Computed values

compound  symmetry  functional  net spin moment [Bohr magnetons per atom]
Pd4Co3NiGe4 (palladium cobalt nickel germanide)  I-42m  MS-PBEl  0.18
Co-Ir compound Co5Ir7  Cmmm  AM05  0.53